DFT results

Q: What does r2SCAN give for calcite-type SrCO3 (space group R-3c)?
A: The average QTAIM charge of Sr is 1.70 e, the average QTAIM charge of C is 2.36 e and the average QTAIM charge of O is -1.35 e.

Task: estimate the r2SCAN+U result for K4NiF6 (space group R-3c, #167).
Answer: average QTAIM charge of K 0.88 e, average QTAIM charge of Ni 1.44 e and average QTAIM charge of F -0.83 e